With r2SCAN+rVV10+SOC, we obtain for SnGe2Sb6S3Te9 in Cm, No. 8 (remark: doubtful: it includes the strain energy of another functional's geometry) an energy relative to the composition-weighted average of GeSb2STe3 and SnSb2STe3 in their R3m forms of -0.314 meV atom⁻¹.

With DFT-PBE, we obtain for ordered Ge0.5Sn0.5Si2N4 in Pm, No. 6 an average distance between Si and its 4 nearest neighbours of 1.768 Å and an average distance between Sn and its 4 nearest neighbours of 1.990 Å.

With DFT-PBE, we obtain for the (010) surface of PtPdSe4 in P21/c (5.9 Å film) (remark: doubtful: it includes the strain energy of another functional's geometry) a surface energy γ of 0.4 J m-2.

With DFT-PBEsol, we obtain for the indium aluminum phosphide InAl2P3 in Imm2, No. 44 an average volume per atom of 22 Å^3/atom.